[DFT-r2SCAN] Ga4N2PAs (Pm): a = 5.917 Å, unit-cell parameter b = 3.546 Å, length of lattice vector c = 6.152 Å
[DFT-PBEsol] BaMgAsH (P4/nmm): Debye temperature from elastic wave velocities = 284.6 K
[HSE12] L12 ZrPt3(1 1 1) surface, film 6.9 angstroms in thickness: D(E) averaged from about 0.2 eV below to about 0.2 eV above EF = 0.454 states/eV per atom
[r²SCAN+rVV10] IrNiCu4Ag (Cm): D(E) averaged from about 0.4 eV below to about 0.4 eV above EF = 0.663 states/eV per atom
[PET-OMat-S (machine-learned potential)] W8Cr(1 1 0) surface (I4/mmm), film 13.2 angstroms in thickness: surface energy = 3.15 J m⁻²
[DFT-r2SCAN] NbMn4P2(1 0 0) surface (P42/mnm), film 10.0 angstroms in thickness (remark: doubtful): surface energy = 0.55 J m⁻²
[DFT-r2SCAN] La4Ti3O12 (R-3), Hf_Ti defect (site 2 of 2), site fraction 1/6 (remark: doubtful): substitution energy E_sub = -0.59 eV
[DFT-HSE06] Ga2B2P3Sb (P1): theoretical widest band gap in the vicinity of the Fermi level = 1.174 eV, theoretical HOMO-LUMO gap = 1.174 eV
[BEEF-vdW] NbMo, (110) film, about 9 Å thick: theoretical VBM–CBM gap = 0.00 eV
[Stillinger-Weber (force field)] Cd6S5Te (C2): lowest zone-center optical phonon frequency (negative if imaginary) = 91.05 cm-1
[rMS-RPBEl] Cu3InTiSe4 (P-43m) (remark: doubtful): harmonic average of the effective mass of holes over crystal directions = 4.068 mₑ
[OFR2] GaAlNAs (Cm), Pb substituting for Ga (next to 3 N), 1 in 9: substitution energy E_sub = 1.66 eV